[hybrid DFT (HSE06)] amorphous Si0.81Y0.19O1.905 (remark: a learned potential made the glass): calculated band gap including tail states = 5.919 eV
[r2SCAN+rVV10] amorphous As24Se39Te37 (remark: a learned potential made the glass): volumetric mass density = 4.947 g/cm^3, modulus of elasticity in tension = 16.203 GPa, mean coordination number ⟨r⟩ = 2.320, average nearest-neighbor bond length = 2.565 Å, ΔE_form = 0.041 eV per atom
[r2SCAN with HSE06's shift] amorphous As21Ge34Se45 (remark: a learned potential made the glass; this method failed a lab check: Tauc gap, between like materials): calculated Tauc-plot optical bandgap = 1.211 eV
[r2SCAN+rVV10] amorphous Si76Sr14Al5B5 oxide (remark: a learned potential made the glass): clamped-ion relative permittivity = 2.34, static dielectric constant ε0 = 5.41